According to PBEsol (partly with r²SCAN force constants) + T-matrix and Boltzmann transport, Si-site As in 4H-carborundum (polytype 4H, cubic (k) Si site, charge state +1, direction-averaged, carrier scattering of phonons omitted) (remark: the same calculation in r2SCAN missed its lab check on dopants that give free carriers; the defect's scattering is probably a little low) has a threshold defect concentration (10% decrease in lattice thermal conductivity κ_lat, 300 K) of 6.2e+18 cm^-3 and a threshold defect concentration (50% decrease in lattice thermal conductivity κ_lat, 300 K) of 1.1e+20 cm^-3.